| crystal | space group | system | functional | remark | result |
|---|---|---|---|---|---|
| PdAuIn$_2$ intermetallic | P4/mmm | (110) facet, slab thickness = 4.7 Å | hybrid DFT (HSE06) | - | computed band gap 0.0 eV |
| Ti$_2$VS$_4$Te$_2$ | C2/m | - | PET-OMat-S (machine-learned potential) | doubtful: it includes the strain energy of another functional's geometry | formation energy -1.0 eV per atom |